First-principles data

PBEsol ΔSCF on r2SCAN+rVV10 geometries predicts that a surface Ni atom (bonded to 6 Al and 4 Ni, and to Al of the adsorbate; 0.2 Å below the adsorbate-free surface's top heavy atom; one of 2 alike) beside intact adsorbed AlEt3 on bare (110) face of NiAl (at a coverage of 1.08/nm²) (remark: its lab check passed, but had no case like this) has a Ni 2p3/2 core-level binding energy relative to EF (calibrated against one experimental peak) of 852.62 eV and a Ni 2p3/2 relative binding energy (substrate line set to zero) of -0.25 eV. RPBE ΔSCF on r2SCAN+rVV10 geometries gives a surface Ni atom (bonded to 4 Si, and to Br of the adsorbate; 0.2 Å above the adsorbate-free surface's top heavy atom) beside intact adsorbed SiBr4 on bare NiSi(010), in the setting Pnma, whose b is the shortest axis (coverage 0.89 per nm²) (remark: its lab check passed, but had no case like this; the thin slab distorts; the surface is metastable, as it has a lower form; its calibration, in a metal, may not carry over; at best metastable, as a reacted form is lower) a Ni 2p3/2 core-level binding energy relative to EF (calibrated against one experimental peak) of 852.87 eV.